| Crystal | Symmetry | System | Method | Remark | Result |
|---|---|---|---|---|---|
| Au5Cu | P-62m | Zn substituting for Au (next to 9 Au and 3 Cu), 1 in 30 | r2SCAN+rVV10 | doubtful | ΔE_sub -0.58 eV |
| Ga5Al3P2As6 | Pm | neutral Ga-on-P antisite (next to 2 Al and 2 Ga), 32-atom cell | hybrid DFT (HSE06) | - | computed largest gap near EF 0.672 eV; computed occupied-unoccupied gap 0.000 eV |
| Pt3Cu4Al | R3m | - | TASK | - | density of states within about 0.4 eV of the Fermi energy 0.483 states/eV per atom |
| MnB4 | - | film, in (010) orientation,, about 11 Å thick | hybrid DFT (HSE06) | doubtful | magnetic moment per atom 0.24 Bohr magnetons per atom |